formula	symmetry	system	theory	remark	result	experiment
cesium europium bromide (CsEuBr3)	Pnma	-	r2SCAN+rVV10 and HSE06	-	highest infrared-active longitudinal optical mode frequency 176 1/cm	-
ZnMgSi2As4	I-4	at 600 K	r²SCAN	-	median mean free path of heat-carrying phonons 100 nm; median velocity of the phonons responsible for heat conduction 2.8 km/s; median relaxation time of heat-carrying phonons 33 ps	-
SnB2O3F2	P31m	-	r²SCAN	-	NN B–F separation 1.41 Å; NN B–O separation 1.47 Å; NN Sn–O separation 2.27 Å	-
VLiRb2S4	Fddd	-	r2SCAN+rVV10	-	max. phonon frequency 533 1/cm; DOS-weighted average phonon frequency ωav 211 1/cm; first-moment Debye temperature 406 K; largest phonon band gap 73 1/cm; ZPVE 39.3 meV atom⁻¹; specific heat at constant volume at 298 K 0.496 kJ/(kg K)	-
Rb2Ti6O13	C2/m	at 300 K	r²SCAN	-	median group velocity vg of the heat carriers in the most thermally resistive direction 2.2 km/s; median heat-carrier lifetime in the least thermally conductive direction 9.8 ps	-
Lu2GeO5	P2_1/c	-	r²SCAN	-	percentage change in lattice constant a for a volume change of 1% 0.43; percent change in lattice parameter b per 1% change in volume 0.06; percent c-axis strain at 1% volumetric strain 0.53	-
LuHCl	R-3m	-	r2SCAN+rVV10	-	formation energy per atom -1.62 eV per atom	-
Co2PdTe4	Fd-3m	-	r²SCAN	-	ωp 2.7 eV; RMS Fermi speed 0.40 ×10⁶ m/s; logarithmic moment ωln of the Eliashberg function 13 meV; ħω̄_2 18 meV; Eliashberg function moment 2∫ω α²F(ω) dω 110 meV²; phonon energy at which the cumulative electron-phonon coupling λ(ω) reaches half its total 14 meV	-
rhodium phosphate (RhPO4)	Imma	hole carriers	HSE06 + spin-orbit coupling	-	(PF/τ)_max (300 K) 7.1 ×10¹⁰ W/(m K² s); (PF/τ)_max (600 K) 10 ×10¹⁰ W/(m K² s); (PF/τ)_max (900 K) 12 ×10¹⁰ W/(m K² s)	-
AgMnO2	C2/m	at 600 K	r2SCAN+U	-	lattice thermal conductivity κL 10 W/(m·K); isotopically pure lattice thermal conductivity 10 W/(m·K); lattice thermal conductivity of a polycrystal with 100 nm grains 7.2 W/(m·K); lattice contribution to the thermal diffusivity 3.3 mm²/s; volumetric heat capacity at constant volume 3.09 MJ/(m³ K); Cv-weighted anharmonic phonon linewidth as % of frequency 4.5	-
zinc-blende gallium antimonide	F-43m	at 300 K	r2SCAN+rVV10	-	lattice thermal conductivity κL 38 W/(m·K); isotopically pure lattice thermal conductivity 39 W/(m·K); lattice thermal conductivity of a polycrystal with 100 nm grains 11 W/(m·K); lattice contribution to the thermal diffusivity 27 mm²/s; volumetric heat capacity at constant volume 1.39 MJ/(m³ K); Cv-weighted anharmonic phonon linewidth as % of frequency 0.48	thermal conductivity = 0.33 W/(cm K) (zincblende)
Li5ReN4	Pmmn	-	r²SCAN	-	max. phonon frequency 965 1/cm; DOS-weighted average phonon frequency ωav 433 1/cm; first-moment Debye temperature 830 K; largest phonon band gap 201 1/cm; ZPVE 80.5 meV atom⁻¹; specific heat at constant volume at 298 K 0.629 kJ/(kg K)	-
BeZn3S4	I-42m	-	r²SCAN	-	mean onsite force constant of the zinc atoms 117 N/m; mean onsite force constant of the beryllium atoms 125 N/m; mean onsite force constant of the sulfur atoms 167 N/m	-
Ba8Al10O41B12	P-1	-	r²SCAN	-	frequency of the most intense IR-active phonon 1237 1/cm; absolute infrared intensity of the most intense band 8309 km/mol; total infrared absorption intensity 53400 km/mol; highest infrared-active longitudinal optical mode frequency 1421 1/cm	-
In6Se7	P21/m	-	r2SCAN+rVV10	without LO-TO splitting	maximum zone-center phonon frequency (no LO-TO splitting) 225 1/cm	-
K4ZrTe4	P42/nmc	-	r2SCAN+rVV10	without LO-TO splitting	maximum zone-center phonon frequency (no LO-TO splitting) 240 1/cm	-